Computed values

GW (G0W0@r2SCAN) run on C9H5N (P-1), at 1 GPa finished: calculated minimum direct band gap = 5.118 eV
rev-vdW-DF2 run on Hf1 Pt2 Se3 Te3 (Cm) finished: atomic volume = 25.6 Å³/atom